DFT results

## CsNdSe2 (space group P63/mmc)
HSE results
remark: 4f levels left out
calculated bandgap: 2.63 eV

## Pd2Sc23Ga7O48 (space group P1)
HSE results
calculated bandgap: 3.03 eV